Computed values

| Compound | Symmetry | Case | Functional | Remark | Result |
|---|---|---|---|---|---|
| TiNiCuAl | F-43m, cubic | - | HSE06 | - | DOS near E_F (about ±0.2 eV) 0.316 states/eV per atom; mean magnitude of the group velocity on the Fermi surface 4.411 10⁵ m/s |
| titanium diselenide | P6_3mc, hexagonal | -0.8% biaxial strain parallel to (0001) | LDA | - | DOS near E_F (about ±0.2 eV) 0.364 states/eV per atom; strain energy E_s 1.274 meV per atom; average in-plane stress (tensile positive) -1.047 GPa |
| HfNb3C2P2 | P3m1, trigonal | - | HSE06 | - | ΔE_f -1.04 eV per atom |
| BaInGe | P3m1, trigonal | - | r²SCAN | - | DOS near E_F (about ±0.2 eV) 0.417 states/eV per atom; mean magnitude of the group velocity on the Fermi surface 5.707 10⁵ m/s; direction-averaged ω_p 3.386 eV; free-carrier plasma energy in the ab plane 3.427 eV; unscreened plasma frequency along c 3.304 eV; ρ × λ (directional average) 25.42 10⁻¹⁶ Ω m² |
| Ni2Al | Cmc21 | - | HSE06 | - | lowest zone-centre optic mode frequency (negative when imaginary) 82.09 cm^-1 |
| ordered Ga0.2Al0.8As | R3m, rhombohedral | - | GGA-PBEsol | without LO-TO splitting | highest optical phonon frequency at Γ 380 cm^-1 |
| Rb4IrO4 | C2/m | on the lattice of Cs4IrO4 | GGA-PBEsol | - | lowest zone-centre optic mode frequency (negative when imaginary) 57.82 cm^-1 |
| CuTl2PSe2 | I-4m2, tetragonal | - | HSE06 | - | DOS near E_F (about ±0.2 eV) 0.031 states/eV per atom |